Calculated properties

At the hybrid DFT (HSE06) level, Ta4Zr2C3 in #156 shows a theoretical band gap of 0.0 eV.
At the evGW0@r²SCAN level, NaMoGa2F6 in #225 shows a theoretical band gap of 3.3 eV.